DFT results

According to HISS, a Ge dangling bond with mixed back-bonding (two Si, one Ge) near SiO2-covered relaxed Si0.25Ge0.75(001) (0.9 Å into the Si0.25Ge0.75 from interface 1, total charge +1, reaction: Ge-H + H on an anion → bare Ge + H2) (remark: one path at one site in one model; the reactants have a lower arrangement; the same calculation in HSE06 missed its lab check) has an initial-state energy relative to an isolated neutral dangling bond, gas-phase H2 and a hole at the valence-band maximum of Si0.25Ge0.75 of 0.34 eV.